Ba5Pb2I2 (space group Cmce, orthorhombic) by r2SCAN+rVV10 => number of electrons in occupied 5p states per I atom 5.7, centre of gravity of the occupied I 5p states with respect to the top of the valence band -4.99 eV
monazite-type SrCrO4 by DFT (r2SCAN) => number of electrons in occupied 3d states per Cr atom 3.9, centre of gravity of the occupied Cr 3d states with respect to the top of the valence band -3.56 eV, number of electrons in occupied 2p states per O atom 4.8, centre of gravity of the occupied O 2p states with respect to the top of the valence band -1.94 eV
Ti2Zn3 (space group I4/mmm) by DFT (r2SCAN) => number of electrons in occupied 3d states per Ti atom 3.2, band center ε_3d − EF of occupied Ti states -1.54 eV, number of electrons in occupied 3d states per Zn atom 9.9, band center ε_3d − EF of occupied Zn states -7.44 eV
Ti4AuAlC2 (space group P-6m2, hexagonal) by DFT (r2SCAN) => number of electrons in occupied 3d states per Ti atom 2.8, band center ε_3d − EF of occupied Ti states -2.28 eV, number of electrons in occupied 5d states per Au atom 9.6, band center ε_5d − EF of occupied Au states -4.78 eV, number of electrons in occupied 3p states per Al atom 2.4, band center ε_3p − EF of occupied Al states -2.49 eV
BaTe3 (space group P-421m, tetragonal) by r2SCAN+rVV10 => number of electrons in occupied 5p states per Ba atom 6.0, centre of gravity of the occupied Ba 5p states with respect to the top of the valence band -13.15 eV, number of electrons in occupied 5s states per Te atom 1.9, centre of gravity of the occupied Te 5s states with respect to the top of the valence band -10.54 eV, number of electrons in occupied 5p states per Te atom 4.5, centre of gravity of the occupied Te 5p states with respect to the top of the valence band -2.12 eV
BaCuSb (space group P63/mmc, hexagonal) by r2SCAN+rVV10 => number of electrons in occupied 5p states per Ba atom 6.0, band center ε_5p − EF of occupied Ba states -14.00 eV, number of electrons in occupied 3d states per Cu atom 9.8, band center ε_3d − EF of occupied Cu states -3.03 eV, number of electrons in occupied 5s states per Sb atom 1.7, band center ε_5s − EF of occupied Sb states -9.47 eV
Sr2CaRh4Sb3 (space group P-4m2) by DFT (r2SCAN) => number of electrons in occupied 4d states per Rh atom 8.7, band center ε_4d − EF of occupied Rh states -2.28 eV, number of electrons in occupied 5s states per Sb atom 1.6, band center ε_5s − EF of occupied Sb states -10.06 eV, number of electrons in occupied 5p states per Sb atom 3.7, band center ε_5p − EF of occupied Sb states -3.54 eV
Ba8Pd3Au2 (space group Cmmm) by DFT (r2SCAN) => number of electrons in occupied 5p states per Ba atom 6.0, band center ε_5p − EF of occupied Ba states -14.45 eV, number of electrons in occupied 4d states per Pd atom 9.7, band center ε_4d − EF of occupied Pd states -2.77 eV, number of electrons in occupied 5d states per Au atom 9.8, band center ε_5d − EF of occupied Au states -4.77 eV
Pa2N3F (space group C2/m, monoclinic) by DFT (r2SCAN) => number of electrons in occupied 6d states per Pa atom 1.8, centre of gravity of the occupied Pa 6d states with respect to the top of the valence band -3.46 eV, number of electrons in occupied 5f states per Pa atom 1.5, centre of gravity of the occupied Pa 5f states with respect to the top of the valence band -1.58 eV, number of electrons in occupied 2p states per N atom 3.7, centre of gravity of the occupied N 2p states with respect to the top of the valence band -1.96 eV
Eu2Ir3Ga9 (space group Cmcm) by DFT (r2SCAN) => number of electrons in occupied 4s states per Ga atom 1.0, band center ε_4s − EF of occupied Ga states -6.65 eV, number of electrons in occupied 4p states per Ga atom 2.0, band center ε_4p − EF of occupied Ga states -3.71 eV
Nd2ScCrO6 (space group P21/c, monoclinic) by r2SCAN+U => number of electrons in occupied 2p states per O atom 4.9, centre of gravity of the occupied O 2p states with respect to the top of the valence band -2.91 eV
RbTl2CdCl5 (space group Immm, orthorhombic) by r2SCAN+rVV10 => number of electrons in occupied 4p states per Rb atom 6.0, centre of gravity of the occupied Rb 4p states with respect to the top of the valence band -9.59 eV, number of electrons in occupied 6s states per Tl atom 2.0, centre of gravity of the occupied Tl 6s states with respect to the top of the valence band -3.15 eV, number of electrons in occupied 6p states per Tl atom 0.7, number of electrons in occupied 4d states per Cd atom 10
BaSr3Au (space group Pm-3m, cubic) by DFT (r2SCAN) => number of electrons in occupied 5p states per Ba atom 6.0, band center ε_5p − EF of occupied Ba states -14.95 eV, number of electrons in occupied 5d states per Au atom 9.9, band center ε_5d − EF of occupied Au states -4.95 eV
RhPdB (space group C2/m, monoclinic) by DFT (r2SCAN) => number of electrons in occupied 4d states per Rh atom 8.2, band center ε_4d − EF of occupied Rh states -2.92 eV, number of electrons in occupied 4d states per Pd atom 9.2, band center ε_4d − EF of occupied Pd states -3.36 eV, number of electrons in occupied 2p states per B atom 2.3, band center ε_2p − EF of occupied B states -5.31 eV
ZnC8O4F4·4H2O (space group P-1, triclinic) by r2SCAN+rVV10 => number of electrons in occupied 2p states per O atom 4.9, centre of gravity of the occupied O 2p states with respect to the top of the valence band -3.75 eV, number of electrons in occupied 2p states per F atom 5.2, centre of gravity of the occupied F 2p states with respect to the top of the valence band -5.89 eV
Sc6AsSe5 (space group C2/m, monoclinic) by DFT (r2SCAN) => number of electrons in occupied 4p states per Se atom 4.8, band center ε_4p − EF of occupied Se states -5.15 eV
Zn2(PO4)(OH) (space group P-1, triclinic) by DFT (r2SCAN) => number of electrons in occupied 2p states per O atom 5.2, centre of gravity of the occupied O 2p states with respect to the top of the valence band -3.18 eV
ScIrCuAl (space group F-43m, cubic) by DFT (r2SCAN) => number of electrons in occupied 3d states per Sc atom 2.0, band center ε_3d − EF of occupied Sc states -2.80 eV, number of electrons in occupied 5d states per Ir atom 8.2, band center ε_5d − EF of occupied Ir states -3.00 eV, number of electrons in occupied 3d states per Cu atom 9.7, band center ε_3d − EF of occupied Cu states -3.53 eV
Mg3Pd2Ga3 (space group Cmcm, orthorhombic) by DFT (r2SCAN) => number of electrons in occupied 4d states per Pd atom 9.4, band center ε_4d − EF of occupied Pd states -3.65 eV, number of electrons in occupied 4s states per Ga atom 1.4, band center ε_4s − EF of occupied Ga states -6.45 eV, number of electrons in occupied 4p states per Ga atom 2.7, band center ε_4p − EF of occupied Ga states -2.90 eV
Pt2ZrGa (space group P63/mmc, hexagonal) by DFT (r2SCAN) => number of electrons in occupied 4p states per Ga atom 2.4, band center ε_4p − EF of occupied Ga states -3.62 eV
R-phase BiFeO3 by r2SCAN+U => number of electrons in occupied 2p states per O atom 5.1, centre of gravity of the occupied O 2p states with respect to the top of the valence band -2.64 eV
AgTeO4 (space group C2/c, monoclinic) by DFT (r2SCAN) => number of electrons in occupied 4d states per Ag atom 9.4, centre of gravity of the occupied Ag 4d states with respect to the top of the valence band -2.66 eV, number of electrons in occupied 5s states per Te atom 0.7, centre of gravity of the occupied Te 5s states with respect to the top of the valence band -10.27 eV, number of electrons in occupied 5p states per Te atom 1.3, centre of gravity of the occupied Te 5p states with respect to the top of the valence band -6.04 eV
anti-NiAs-type NbN by DFT (r2SCAN) => number of electrons in occupied 4d states per Nb atom 3.5, band center ε_4d − EF of occupied Nb states -4.10 eV, number of electrons in occupied 2p states per N atom 4.1, band center ε_2p − EF of occupied N states -5.82 eV
Rb2NaYbBr6 (space group Fm-3m, cubic) by r2SCAN+rVV10 => number of electrons in occupied 4p states per Rb atom 6.0, centre of gravity of the occupied Rb 4p states with respect to the top of the valence band -9.48 eV, number of electrons in occupied 5d states per Yb atom 2.0, number of electrons in occupied 4f states per Yb atom 13.2, centre of gravity of the occupied Yb 4f states with respect to the top of the valence band -1.68 eV, number of electrons in occupied 4p states per Br atom 5.5
Na5SrNbP4 (space group Cc, monoclinic) by DFT (r2SCAN) => number of electrons in occupied 4d states per Nb atom 4.2, number of electrons in occupied 3p states per P atom 4.4, centre of gravity of the occupied P 3p states with respect to the top of the valence band -1.33 eV
La2LuRhO6 (space group P21/c, monoclinic) by DFT (r2SCAN) => number of electrons in occupied 4f states per Lu atom 14, centre of gravity of the occupied Lu 4f states with respect to the top of the valence band -2.80 eV, number of electrons in occupied 4d states per Rh atom 7.3, centre of gravity of the occupied Rh 4d states with respect to the top of the valence band -2.23 eV, number of electrons in occupied 2p states per O atom 4.8, centre of gravity of the occupied O 2p states with respect to the top of the valence band -3.48 eV
Au2TiSn (space group P4/mmm, tetragonal) by DFT (r2SCAN) => number of electrons in occupied 5d states per Au atom 9.7, band center ε_5d − EF of occupied Au states -4.86 eV, number of electrons in occupied 3d states per Ti atom 3.0, band center ε_3d − EF of occupied Ti states -1.56 eV, number of electrons in occupied 5s states per Sn atom 1.5, band center ε_5s − EF of occupied Sn states -7.78 eV
LaNi2Ga2 (space group Fddd) by DFT (r2SCAN) => number of electrons in occupied 4s states per Ga atom 1.2, band center ε_4s − EF of occupied Ga states -6.77 eV, number of electrons in occupied 4p states per Ga atom 2.3, band center ε_4p − EF of occupied Ga states -2.78 eV
Ca2Pd4AgAs3 (space group P-4m2) by DFT (r2SCAN) => number of electrons in occupied 4d states per Pd atom 9.4, band center ε_4d − EF of occupied Pd states -3.30 eV, number of electrons in occupied 4d states per Ag atom 9.9, band center ε_4d − EF of occupied Ag states -4.78 eV, number of electrons in occupied 4s states per As atom 1.7, band center ε_4s − EF of occupied As states -11.55 eV
Mg2CdZnO4 (space group I-42m) by DFT (r2SCAN) => number of electrons in occupied 4d states per Cd atom 9.9, centre of gravity of the occupied Cd 4d states with respect to the top of the valence band -6.51 eV, number of electrons in occupied 3d states per Zn atom 9.9, centre of gravity of the occupied Zn 3d states with respect to the top of the valence band -4.06 eV, number of electrons in occupied 2p states per O atom 5.4, centre of gravity of the occupied O 2p states with respect to the top of the valence band -1.96 eV
U3Cu2Sb3 (space group P63/mmc, hexagonal) by DFT (r2SCAN) => number of electrons in occupied 6d states per U atom 2.5, number of electrons in occupied 5f states per U atom 3.1, band center ε_5f − EF of occupied U states -0.60 eV, number of electrons in occupied 3d states per Cu atom 9.7, band center ε_3d − EF of occupied Cu states -3.55 eV, number of electrons in occupied 5s states per Sb atom 1.4
TlSbSiSe4 (space group P21/m, monoclinic) by r2SCAN+rVV10 => number of electrons in occupied 6s states per Tl atom 1.9, centre of gravity of the occupied Tl 6s states with respect to the top of the valence band -4.38 eV, number of electrons in occupied 6p states per Tl atom 0.9, number of electrons in occupied 5s states per Sb atom 1.9, centre of gravity of the occupied Sb 5s states with respect to the top of the valence band -8.07 eV, number of electrons in occupied 5p states per Sb atom 2.4